According to DFT (PBEsol), Fe2PtPd(110) surface (No. 47) (d_slab = 4.3 Å) has an avg. NN distance rNN of 2.505 Å, a slab thickness d between the centres of the outermost atoms of 2.276 Å and a shortest interatomic contact of 2.459 Å.
According to revPBE+D3(BJ), MgSn2O3 (No. 36) (remark: doubtful: it includes the strain energy of another functional's geometry) has a formation enthalpy of -1.58 eV atom⁻¹.